Calculated properties

formula, system, theory, remark, result
"H_Si in CsCl-type RuSi(110) (Ru/Si termination, site depth 2.1 Å)", "H at the vacancy edge, cost of creating the vacancy included", BEEF-vdW on rescaled rev-vdW-DF2 geometries, the same calculation in rev-vdW-DF2 missed its lab check on pure metals, E_subst(H_Si) relative to ½ H2(g) and Si(s) 2.05 eV; ΔE_seg (this site minus the equivalent site at 4.2 Å depth) 0.12 eV
Hf in place of one Si atom 1.9 Å below the Co/Si-terminated CoSi2(110) surface, -, r²SCAN+rVV10 on rescaled rev-vdW-DF2 geometries, the same calculation in rev-vdW-DF2 missed its lab check on pure metals, energy to replace one silicon atom with hafnium using the elemental solids as reservoirs 0.32 eV; ΔE_seg (this site minus the equivalent site at 3.8 Å depth) -0.18 eV
Nb on Ru's site in amorphous Ru50Zr50, mean over sites, r2SCAN meta-GGA, not checked against measurements; a learned potential made the glass, "ΔE_sub, reference: bulk Nb, bulk Ru 1.09 eV"
"one H atom in Ti(0001) (substitutional site, top surface layer)", "H at the vacancy edge, cost of creating the vacancy included", BEEF-vdW on rescaled rev-vdW-DF2 geometries, "the same calculation in rev-vdW-DF2 missed its lab check on pure metals; magnetic, but relaxed without spin; metastable, as the impurity lies lower away from the site", E_subst(H_Ti) relative to ½ H2(g) and Ti(s) 0.16 eV; ΔE_seg (this site minus the equivalent site at 4.5 Å depth) -1.40 eV
Sc in place of one Ta atom 0.8 Å below the Si-terminated TaSi2(10-12) surface, -, r²SCAN+rVV10 on rescaled rev-vdW-DF2 geometries, the same calculation in rev-vdW-DF2 missed its lab check on pure metals, energy to replace one tantalum atom with scandium using the elemental solids as reservoirs -0.26 eV; ΔE_seg (this site minus the equivalent site at 4.2 Å depth) -0.83 eV
Nb in place of one Ti atom 5.1 Å below the Si/Ti-terminated TiSi(210) surface, axes b < c < a, rev-vdW-DF2, this method missed its lab check on pure metals, energy to replace one titanium atom with niobium using the elemental solids as reservoirs 0.28 eV
substitutional Bi on the Ta site in amorphous TaC, averaged over sites, RPBE on r²SCAN geometries, not checked against measurements; a learned potential made the glass, "ΔE_sub, reference: bulk Bi, bulk Ta 4.87 eV"
substitutional Ta on the W site in amorphous W39Si23N38, averaged over sites, r2SCAN meta-GGA, not checked against measurements; a learned potential made the glass, "ΔE_sub, reference: bulk Ta, bulk W -1.26 eV"